First-principles data

[r²SCAN] Pd12Zn3As [P4/mmm]: CIE 1976 lightness = 83, a* value = 1, CIE 1976 b* coordinate = 1, metric chroma C*ab = 1
[r²SCAN] Mn-Co-Ru compound Mn5Co4Ru [P4/mmm]: CIE 1976 lightness = 76, a* value = -1, CIE 1976 b* coordinate = -5, metric chroma C*ab = 5
[r²SCAN] Ba-Rh-In compound BaRhIn [C2/m]: CIE 1976 lightness = 77, a* value = 3, CIE 1976 b* coordinate = 4, metric chroma C*ab = 5
[r²SCAN] nickel iridium boride (Ni2IrB) [Cmcm]: CIE 1976 lightness = 83, a* value = 1, CIE 1976 b* coordinate = 7, metric chroma C*ab = 7
[r²SCAN] scandium rhodium oxide (Sc3RhO) [I4/mcm]: CIE 1976 lightness = 70, a* value = -1, CIE 1976 b* coordinate = -8, metric chroma C*ab = 8
[r²SCAN] manganese aluminum germanide [Cm]: CIE 1976 lightness = 78, a* value = 1, CIE 1976 b* coordinate = -2, metric chroma C*ab = 2
[r²SCAN] Y-Rh-Al-Sn compound Y2Rh5Al2Sn [P4/mbm]: CIE 1976 lightness = 79, a* value = -1, CIE 1976 b* coordinate = 13, metric chroma C*ab = 13
[r²SCAN] lanthanum aluminum germanide [I41md]: CIE 1976 lightness = 72, a* value = 4, CIE 1976 b* coordinate = 1, metric chroma C*ab = 4
[r²SCAN] Ca4InGeN2 [Amm2]: CIE 1976 lightness = 72, a* value = 0.00, CIE 1976 b* coordinate = 9, metric chroma C*ab = 9
[r²SCAN] Sr6Rh2Pt [P-31m]: CIE 1976 lightness = 73, a* value = 2, CIE 1976 b* coordinate = 5, metric chroma C*ab = 6
[r²SCAN] USiSe [I4/mmm]: CIE 1976 lightness = 69, a* value = 0.00, CIE 1976 b* coordinate = 3, metric chroma C*ab = 3
[r²SCAN] Zr2TaRu3 [Cmmm]: CIE 1976 lightness = 76, a* value = 0.00, CIE 1976 b* coordinate = -1, metric chroma C*ab = 1
[r²SCAN] Zr-Ni-Ru-Ga compound Zr3Ni2RuGa3 [P-62m]: CIE 1976 lightness = 77, a* value = -2, CIE 1976 b* coordinate = -3, metric chroma C*ab = 3
[r²SCAN] Y-Zn-Ga compound Y2ZnGa5 [I4mm]: CIE 1976 lightness = 88, a* value = -1, CIE 1976 b* coordinate = 0.00, metric chroma C*ab = 1
[r²SCAN] Sc-Cu-Au-Zn compound ScCuAuZn [F-43m]: CIE 1976 lightness = 78, a* value = 12, CIE 1976 b* coordinate = 20, metric chroma C*ab = 24
[r²SCAN+rVV10] LaSnSb2 [P4/mmm]: CIE 1976 lightness = 83, a* value = 0.00, CIE 1976 b* coordinate = 0.00, metric chroma C*ab = 0.00
[r²SCAN] Ag3Al4 [I4mm]: CIE 1976 lightness = 91, a* value = -1, CIE 1976 b* coordinate = 0.00, metric chroma C*ab = 1
[r²SCAN] Sc-Rh-Zn compound ScRhZn [Cmcm]: CIE 1976 lightness = 75, a* value = 0.00, CIE 1976 b* coordinate = 6, metric chroma C*ab = 6
[r²SCAN] Mg-Ag-Zn-Ga compound MgAg2Zn2Ga2 [C2/m]: CIE 1976 lightness = 89, a* value = 2, CIE 1976 b* coordinate = 0.00, metric chroma C*ab = 2
[r²SCAN] La-Pd-Cu compound LaPd2Cu3 [Cmmm]: CIE 1976 lightness = 82, a* value = -1, CIE 1976 b* coordinate = 4, metric chroma C*ab = 4
[r²SCAN] Mg-Rh-Au compound Mg8Rh2Au [C2/m]: CIE 1976 lightness = 82, a* value = -1, CIE 1976 b* coordinate = -1, metric chroma C*ab = 2
[r²SCAN+rVV10] ScTeSe4 [C2/m]: CIE 1976 lightness = 67, a* value = 0.00, CIE 1976 b* coordinate = -5, metric chroma C*ab = 5
[r²SCAN] yttrium iron silicide (YFe6Si6) [P6/mmm]: CIE 1976 lightness = 76, a* value = -2, CIE 1976 b* coordinate = 5, metric chroma C*ab = 6
[r²SCAN+rVV10] Ba-Pd-Bi compound BaPd4Bi12 [Im-3]: CIE 1976 lightness = 83, a* value = 3, CIE 1976 b* coordinate = 3, metric chroma C*ab = 4